Computed values

transition-state theory on optB88-vdW//r2SCAN+rVV10 gives the reaction WOCl4 → WOCl3* + Cl* at a full inhibitor layer of aniline (bound by aniline → C6H6N* + ½ H2; 2.7 per nm²), less one molecule per cell, on clean tungsten (110) surface (cell footprint 1.48 nm², gas pressure set to 10 Pa) (remark: not checked against measurements; an unconfirmed saddle; the product can fall back, so it assumes a further step that takes 1 s; with estimated vibrations) a log10 of the net turnover frequency in s⁻¹ at 250 °C, neglecting competing reactions of 0.8, a log10 of the net turnover frequency in s⁻¹ at 400 °C, neglecting competing reactions of 0.6 and a log10 of the net turnover frequency in s⁻¹ at 550 °C, neglecting competing reactions of 0.5.
transition-state theory on optB88-vdW//r2SCAN+rVV10 gives the reaction Si3H8 → SiH2(SiH3)* + SiH3* on a-HfO2 with an OH site density of 6.7 sites/nm² (cell footprint 1.19 nm², gas pressure set to 10 Pa) (remark: r2SCAN+rVV10 missed its lab check on sticking probabilities; a higher saddle may lie on the way; a lower path may exist; one patch of a glass that a learned potential made; other bonds change too; the product can fall back, so it assumes a further step that takes 1 s; with estimated vibrations) a log10 of the net turnover frequency in s⁻¹ at 150 °C, neglecting competing reactions of -8.8, a log10 of the net turnover frequency in s⁻¹ at 250 °C, neglecting competing reactions of -10.0, a log10 of the net turnover frequency in s⁻¹ at 350 °C, neglecting competing reactions of -10.8 and a log10 of the net turnover frequency in s⁻¹ at 450 °C, neglecting competing reactions of -11.4.
transition-state theory on optB88-vdW//r2SCAN+rVV10 predicts that the reaction O-[C3H9Si]* + Co(iPr-amd)2 → O-Co(iPr-amd)* + [C3H9Si]iPr-amd (Co(iPr-amd)2 = bis(N,N'-diisopropylacetamidinato)cobalt) at a full inhibitor layer of (dimethylamino)trimethylsilane (bound by SiMe3(NMe2) + H* → SiC3H9* + C2H7N; 2.8 per nm²) on a-SiO2 with an OH site density of 4.1 sites/nm² (cell footprint 1.45 nm², gas pressure set to 10 Pa) (remark: not checked against measurements; a higher saddle may lie on the way; from a constrained structure, not a true saddle; its electronic state is in doubt; one patch of a glass that a learned potential made; the slab has a lower form; with estimated vibrations) has a log10 of the net turnover frequency in s⁻¹ at 150 °C, neglecting competing reactions of -30.5, a log10 of the net turnover frequency in s⁻¹ at 250 °C, neglecting competing reactions of -26.2 and a log10 of the net turnover frequency in s⁻¹ at 350 °C, neglecting competing reactions of -23.2.
transition-state theory on r2SCAN+rVV10 gives the reaction Cu(hfac)2 → Cu(hfac)* + hfac* (Cu(hfac)2 = bis(hexafluoroacetylacetonato)copper) at a full inhibitor layer of aniline (bound by aniline → C6H6N* + ½ H2; 1.9 per nm²) on clean ruthenium (0001) surface (cell footprint 1.57 nm², gas pressure set to 10 Pa) (remark: not checked against measurements; from a constrained structure, not a true saddle; with estimated vibrations) a log10 of the net turnover frequency in s⁻¹ at 150 °C, neglecting competing reactions of 4.1, a log10 of the net turnover frequency in s⁻¹ at 250 °C, neglecting competing reactions of 4.0 and a log10 of the net turnover frequency in s⁻¹ at 350 °C, neglecting competing reactions of 4.0.
transition-state theory on r2SCAN+rVV10 predicts that the reaction Ru(tmm)(CO)3 → Ru(tmm)(CO)2* + CO* (Ru(tmm)(CO)3 = tricarbonyl(trimethylenemethane)ruthenium) at a full inhibitor layer of 1-octanethiol (bound by OctSH → C8H17S* + ½ H2; 6.1 per nm²) on bare Cu(111) (1.48 nm² cell, gas at 10 Pa) (remark: not checked against measurements; a surface atom is drawn up, over an unknown barrier; an inhibitor lifts off the surface, over an unknown barrier; from a constrained structure, not a true saddle; includes a rearrangement of the surface; the final products' energy is unknown; the inhibitors move aside, over an unknown barrier; with estimated vibrations) has a log10 of the net turnover frequency in s⁻¹ at 150 °C, neglecting competing reactions of -65.0, a log10 of the net turnover frequency in s⁻¹ at 250 °C, neglecting competing reactions of -52.8 and a log10 of the net turnover frequency in s⁻¹ at 350 °C, neglecting competing reactions of -44.5.